DFT results

## Sn2NF (Pmn21), -3% uniaxial strain along [100]
rev-vdW-DF2 results
ΔE vs. the undeformed cell: 4.389 meV atom⁻¹
σ (uniaxial, tension positive): -2.309 GPa

## Pb5SSe2Te2 (R3m), +2.4% biaxial strain in the (0001) plane
GFN1-xTB (tight binding) results
ΔE vs. the undeformed cell: 7.072 meV atom⁻¹
mean biaxial stress (tension positive): 1.793 GPa

## ZnSnO3 (C2/m), +4.5% uniaxial strain along [001], other dimensions held
rigid-ion Morse (force field) results
ΔE vs. the undeformed cell: 15.35 meV atom⁻¹
σ (uniaxial, tension positive): 8.684 GPa

## GeSn2Te3 (P-3m1, trigonal), +2% biaxial strain parallel to (0001)
MS2 results
remark: doubtful
ΔE vs. the undeformed cell: 2.996 meV atom⁻¹

## Na3Sb (Pmm2, orthorhombic), ε_[010] = +2.4%, uniaxial
SevenNet-l3i5 (machine-learned potential) results
ΔE vs. the undeformed cell: 1.626 meV atom⁻¹
σ (uniaxial, tension positive): 0.763 GPa

## AgCu3Ni2Sn2 (Pm, monoclinic), +2% biaxial strain parallel to (001)
SevenNet-l3i5 (machine-learned potential) results
ΔE vs. the undeformed cell: 4.807 meV atom⁻¹
mean biaxial stress (tension positive): 2.532 GPa

## Ge2N4Si (R3m, rhombohedral), +3% biaxial strain parallel to (11-20)
GGA-PBEsol results
ΔE vs. the undeformed cell: 30.55 meV atom⁻¹
mean biaxial stress (tension positive): 16.60 GPa

## C2GaV (Cm, monoclinic), +3% biaxial strain parallel to (001)
PET-OMAD-S (machine-learned potential) results
ΔE vs. the undeformed cell: 16.25 meV atom⁻¹
mean biaxial stress (tension positive): 7.131 GPa

## Cs2CuNbSe4 (Fddd), +3% uniaxial strain along [001]
PET-OMat-S (machine-learned potential) results
ΔE vs. the undeformed cell: 1.489 meV atom⁻¹
σ (uniaxial, tension positive): 0.425 GPa

## B2NP (R3m, rhombohedral), -2% biaxial strain parallel to (0001)
GFN1-xTB (tight binding) results
ΔE vs. the undeformed cell: 11.18 meV atom⁻¹
mean biaxial stress (tension positive): -10.45 GPa

## Ni5Al3 (Cmmm), -3% biaxial strain in the (001) plane, other dimensions held
GGA-PBEsol results
remark: doubtful
ΔE vs. the undeformed cell: 29.54 meV atom⁻¹

## PtTi3 (Pm-3n, cubic), uniaxial strain ∥ [111]: +3%, transverse dimensions constant
MEAM (force field) results
ΔE vs. the undeformed cell: 9.268 meV atom⁻¹
σ (uniaxial, tension positive): 5.864 GPa

## BrClInK (P4mm, tetragonal), +1% biaxial strain parallel to (100)
MACE-MPA-0 (machine-learned potential) results
ΔE vs. the undeformed cell: 0.653 meV atom⁻¹
mean biaxial stress (tension positive): 0.322 GPa

## Ba2ZrTiO6 (Pmm2), +3% biaxial strain in the (001) plane
LDA results
ΔE vs. the undeformed cell: 24.82 meV atom⁻¹
mean biaxial stress (tension positive): 9.610 GPa

## filled skutterudite EuOs4Sb12, uniaxial strain ∥ [111]: +3%, transverse dimensions constant
CHGNet 0.3.0 (machine-learned potential) results
ΔE vs. the undeformed cell: 5.865 meV atom⁻¹
σ (uniaxial, tension positive): 2.458 GPa

## CNTaZr (P3m1, trigonal), -1.5% biaxial strain parallel to (0001)
PET-OMAD-S (machine-learned potential) results
ΔE vs. the undeformed cell: 9.689 meV atom⁻¹
mean biaxial stress (tension positive): -9.133 GPa